DFT results

formula, space group, system, method, remark, result
gaseous SnO2, -, name: tin dioxide, binary-encounter-Bethe (BEB) theory on Hartree-Fock orbitals with an ωB97M-V threshold, not checked against measurements, total electron-impact ionization cross section Q_ion(12 eV) 0.137 Å²; total electron-impact ionization cross section Q_ion(15 eV) 0.832 Å²; total electron-impact ionization cross section Q_ion(20 eV) 2.31 Å²; total electron-impact ionization cross section Q_ion(30 eV) 4.31 Å²; total electron-impact ionization cross section Q_ion(50 eV) 6.01 Å²; total electron-impact ionization cross section Q_ion(70 eV) 6.49 Å²
β-Si3N4, P63/m, "Fe on Si's site, charge -1, 5 unpaired electrons", DFT (r2SCAN), -, Fe displacement from the ideal lattice site 0.06 angstrom
N dopant at the O site of amorphous In-Ga-O with cation ratio In:Ga = 3:1, -, "In–O bond distances of 2.06, 2.07 and 2.10 Å at this oxygen site before the defect is introduced", HSE06 (relaxed in HSE06), "a learned potential made the glass; not checked against measurements, and a related check on crystals missed; one site in one model", transition level ε(+1/0) measured down from the CBM 0.47 eV; transition level ε(0/-1) measured down from the CBM -0.23 eV; transition level ε(+1/-1) measured from the VBM 2.18 eV; transition level ε(+1/0) measured from the VBM 1.83 eV; transition level ε(0/-1) measured from the VBM 2.53 eV
an isolated pair of neutral N and Mn atoms, -, "lowest electronic state found, head-on collision, by centre-of-mass energy", scalar-relativistic ωB97M-V, not checked against measurements, turning-point distance for a collision energy of 1 eV 1.269 angstrom; turning-point distance for a collision energy of 3 eV 1.197 angstrom; turning-point distance for a collision energy of 10 eV 1.066 angstrom; turning-point distance for a collision energy of 30 eV 0.902 angstrom; turning-point distance for a collision energy of 100 eV 0.709 angstrom; turning-point distance for a collision energy of 300 eV 0.539 angstrom
"atomic F adsorbed on bare θ-TaN(0001), ending in Ta", -, coverage of 1.12 × 10¹⁴ cm⁻², RPBE, "the surface is metastable, as it has a lower form", "min. d(F–Ta), adsorbate F to surface Ta 2.23 angstrom"
silylation channel of the gas-phase RuCl₂(CO)₃ + Si₂H₆ reaction leading to Ru(SiH₃)Cl(CO)₃ + SiH₃Cl, -, -, PBE0-D3(BJ)//ωB97X-D3(BJ), not checked against measurements, "Δ‡H at 298 K (singlet PES, referenced to separated reactants) -21.3 kJ/mol"
"amorphous multicomponent oxide with In, Ga and Zn cations in a mole ratio of 1:3:6", -, "Ga atom (bonded to 4 O at 1.85 to 1.90 Å), melt-quench model no. 4, without defects", DFT (r2SCAN), such values missed their lab check; a learned potential made the glass, nuclear quadrupole coupling constant C_Q of ⁷¹Ga 22.8 MHz; EFG tensor asymmetry 0.16
gas-phase dissociative electron attachment e⁻ + GaMe3(NHMe2) → GaMe3⁻ + HNMe2, -, -, r²SCAN-D4//ωB97X-D3(BJ), not checked against measurements, 0 K thermochemical limit for the reaction 0.92 eV
a-SiO₂ (4.1 OH/nm²), -, "band of the antisymmetric deformation of CH3 bonded to Si (6 modes per cell) at the reacting site after the step O-H* + SiMe3Cl → O-SiMe3* + HCl, in-plane cell area of 1.5 nm²", rev-vdW-DF2, "not checked against measurements; one small patch, and a learned potential made the glass; the product may have lower forms", out-of-plane IR intensity per cell 6.2 km/mol
4H-SiC, P63mc, "interstitial Si, 4H polytype, charge -2, on the Si site with 4 C at 1.88 to 1.89 Å, atom: C with 4 Si at 1.78 to 1.92 Å, 1.9 Å from the defect", r²SCAN ΔSCF, such values missed their lab check, C 1s BE shift referenced to the same crystallographic site in the pristine host -1.51 eV; C 1s core-level shift with respect to the site-averaged pristine bulk value -1.49 eV; initial-state contribution to the C 1s core-level shift relative to the same site in the perfect crystal -1.22 eV; core-hole screening component of the carbon 1s XPS chemical shift vs. the same crystallographic site in the defect-free crystal -0.29 eV
"amorphous multicomponent oxide with In, Ga and Zn cations in a mole ratio of 5:1:3", -, "In atom (bonded to 5 O and 1 H; to 6 O without the defect; 1.99 Å from the defect) at an O vacancy holding two H (charge +2; as one H on metal and a hydroxyl; the missing O was bonded to 2 In and 1 Zn; nearest metals In at 2.0 Å, In at 2.1 Å, Zn at 2.3 Å, In at 3.2 Å and Zn at 3.3 Å)", DFT (r2SCAN), "not checked against measurements; a learned potential made the glass; without the cell's charged background, about 0.2 eV higher per unit of positive charge; with the core hole its sign may differ", "In 1s binding energy shift in the initial-state approximation, relative to the In mean in the pristine film 0.41 eV; initial-state contribution to the In 1s binding energy shift, referenced to the same atom with no defect present 0.66 eV"
monoclinic HfO₂, -, "Pd at the Hf position (Pd(Hf)), net magnetization 0 μB (q = 0), 1 μB (q = -1)", DFT (r2SCAN), such values missed their lab check, "E_rel (q = 0, from the q = -1 geometry) 1.02 eV; Huang-Rhys parameter for charge state 0, from the relaxed geometry of charge state -1 22; effective vibrational energy ħΩ of the charge 0 state along the 0/-1 configuration coordinate 41 meV; E_rel (q = -1, from the q = 0 geometry) 1.10 eV; Huang-Rhys parameter for charge state -1, from the relaxed geometry of charge state 0 25; effective vibrational energy ħΩ of the charge -1 state along the 0/-1 configuration coordinate 38 meV"
"(3-dimethylaminopropyl)dimethylindium adsorbed on hydroxylated β-Ga2O3(010), with 5.8 terminal OH and 5.8 bridging OH per nm²", -, "intact molecule, surface coverage 0.73 nm^-2", r²SCAN+rVV10, "not checked against measurements; partly dissociated, with a bond stretched by over 18%; a bond of the surface opens", adsorption energy (negative if bound) -1.63 eV
OH⁻-mediated Nb–O bond scission in the Nb₂O₅ model cluster NbO(OH)₂-ONbO(OH)₂ in water, -, "reactants plus 3 explicit H2O, etchant conc. 1 M, hydrolysis route", r²SCAN-D4/SMD//B3LYP-D4, "this method missed its lab check; includes the metal's uptake of water; the metal may hold too few waters; forms with a further bridge, which can be much lower, were left out", "Gibbs free energy of association of the separated reactants into the reactant complex at 25 °C -81.9 kJ/mol; free energy change from the separate reactants to the Nb-O bond-breaking transition state at 25 °C -30.4 kJ/mol; product-complex free energy at 25 °C, referenced to the free reactants -35.2 kJ/mol"
"2×1-reconstructed Si(001) with unrebonded SB steps, otherwise H-terminated", -, "reaction CH3* + H* → CH4(g) (recombinative desorption) at two neighbouring atoms of a step's edge (Si-CH3 and Si-H), A = 4.73 nm² per surface cell", r²SCAN+rVV10, -, "d(C–H) at the TS (bond formed) 1.32 angstrom; R(Si-C) in the transition-state geometry, bond broken 2.15 angstrom; R(Si-H) in the transition-state geometry, bond broken 2.00 angstrom; lower bound on the TS imaginary frequency 1127 cm⁻¹"
N segregated at the Σ5 (310)[001] symmetric tilt grain boundary in bcc Mo, -, A = 0.78 nm² per solute, RPBE, the same calculation in r2SCAN missed its lab check, min E_seg vs. interstitial solute in bulk Mo (E_seg < 0: segregation favored) -1.70 eV